First-principles data

amorphous InGaZnO4 with 6.9 OH per nm², Al atom (in C2H5Al; bonded to C, and to 3 O of the surface) of the adsorbed product of the step O-H* + O-AlEt2* → (O)2AlEt* + C2H6 (earlier: AlEt3 monomer binds at O-H and loses Et as C2H6), coverage 0.86 per nm²
functional: r2SCAN+rVV10
remark: one small patch, and a learned potential made the glass; the surface is metastable, as it has a lower form; the product may have lower forms
bond length Al-C: 1.97 Å
shortest bond length Al-O (to the surface): 1.78 Å
longest bond length Al-O (to the surface): 1.87 Å
height above the adsorbate-free surface's top heavy atom: -0.4 Å